Simulation summary

Crystal  Symmetry  Method  Remark  net magnetic moment μ [μ_B/atom]
CaGeN2  I-42d  r2SCAN  -  0.0
BiPdIr2Hf2ScSb2  Imm2, orthorhombic  r2SCAN  -  0.0
BaK4Rb  P-3m1, trigonal  r2SCAN  the magnetic order is undecided  0.0
ε-Ti2N  P42/mnm  r2SCAN  -  0.0
Mo4Tl2O13  R3, rhombohedral  r2SCAN+U  -  0.0
LiIn4P3TeS  Imm2  r2SCAN+rVV10  -  0.0
arsenic selenide (As2Se3)  R-3m, rhombohedral  r2SCAN+rVV10  -  0.0
TiSrTl2S4  I-42m, tetragonal  r2SCAN+rVV10  -  0.0
Al5Ti  P2/m, monoclinic  r2SCAN  -  0.0
PdLi2C6  R-3m, rhombohedral  HSE06  -  0.0
BiO2  C2/c  r2SCAN+rVV10  -  0.0
CrFeRb4O8  Cm, monoclinic  r2SCAN+U  the magnetic order is undecided  0.0
epsilon-Bi2O3  Pccn  r2SCAN  -  0.0
HgBi3Ba4O12  R-3c, rhombohedral  PBEsol  -  0.0
PtO2  R-3m  optB86b-vdW  -  0.0
Fe4B6O13  Cc, monoclinic  r2SCAN+U  -  0.0
Zn2AlTaN4  Pc  HSE06  -  0.0
Cd3Pb2O7  Cmc21, orthorhombic  r2SCAN  -  0.0
Zn2La3N3  I4/mmm, tetragonal  r2SCAN  -  0.0
Li2SiSb  P4/mmm, tetragonal  r2SCAN  -  0.0
Al2IrRe2  I4/mmm, tetragonal  r2SCAN  -  0.0
PaGe  C2/m, monoclinic  r2SCAN  the magnetic order is undecided  0.0
Na5Te  Pmmn, orthorhombic  r2SCAN  -  0.0
CsRbHfWO9B2  Pna21, orthorhombic  r2SCAN  -  0.0
LiCuTe  I-4c2  r2SCAN  -  0.0
Nb7Sr6O21  R-3, rhombohedral  r2SCAN+rVV10  -  0.0
TiRu2O6  P21/c  r2SCAN  -  0.0
AlLuGeO5  Pbam, orthorhombic  r2SCAN  -  0.0
Cr4C3N  Pmm2, orthorhombic  r2SCAN  -  0.0
PdBa3O4  Pmmm, orthorhombic  r2SCAN+rVV10  -  0.0
AlGeBO5  Pnnm, orthorhombic  r2SCAN  -  0.0
AlInP2  I212121, orthorhombic  r2SCAN  -  0.0